optB88-vdW gives the (001) surface of In2Te (space group C2/m) (12.6 Å film) (remark: doubtful: it includes the strain energy of another functional's geometry) a surface energy of 0.2 J/m².

DFT-PBEsol gives a neutral Ta-on-Al antisite (Ta$_{Al}$) in TaFe$_{2}$Al (space group P4/mmm) (simulation box of 32 atoms) (remark: doubtful) a net spin moment of the cell of 0.305 μB and a largest spin moment on one atom of 0.029 μB.

DFT-HSE06 predicts that SrPtSn$_{3}$ (space group Fmm2) has a volume of 26 Å³ per atom.

r2SCAN+rVV10 gives neutral H at an interstitial site (H$_{i}$) in ZrTiSnS$_{6}$ (space group P3m1) (simulation box of 36 atoms) (remark: doubtful: the moment doesn't fit the electron count, so bands are partly filled on this k-mesh) a calculated gap between filled and empty levels of 0.000 eV.